compound & space group & system & method & remark & result \\
\hline
InGaSe$_3$ & Cc, monoclinic & - & SCAN & doubtful: it includes the strain energy of another functional's geometry & formation energy -0.62 eV/atom \\
NiCo$_2$S$_4$ & I4$_1$/amd, tetragonal & In on the Ni site, 1 out of 4 & SCAN & doubtful: it includes the strain energy of another functional's geometry & ΔE$_{sub}$ 0.06 eV \\
AgCuO$_2$ & P6$_3$/mmc, hexagonal & neutral Ag-site vacancy, 32-atom cell, chemical potentials of the pure elements & vdW-DF-cx & doubtful: it includes the strain energy of another functional's geometry & formation enthalpy 1.45 eV \\
ordered In$_{0.875}$Ga$_{0.125}$Sb & Pmm2, orthorhombic & neutral In-site vacancy (site 1 of 5), simulation box of 32 atoms & hybrid DFT (HSE06) & - & calculated largest gap near E$_F$ 0.213 eV; calculated occupied-unoccupied gap 0.000 eV \\
Mo3ReS5Se3 & Cm & - & hybrid DFT (HSE06) & - & near-Fermi-level density of states (DOS, window half-width ≈ 0.4 eV) 0.193 states/eV per atom \\
Ag$_4$Cu & R-3m, rhombohedral & (10-11) surface plane, 9.8 Å thick layer & DFT-PBEsol & - & E$_{surf}$ 1.12 J/m² \\
Fe$_7$Ni$_3$ & C2/m, monoclinic & (100) surface plane, 12.6 Å thick layer & DFT (r2SCAN) & - & work function Φ 4.18 eV \\
PtRhNiAl$_3$ & I4/mmm, tetragonal & - & SevenNet-0 (machine-learned potential) & - & Debye characteristic temperature from elastic data 248.5 K \\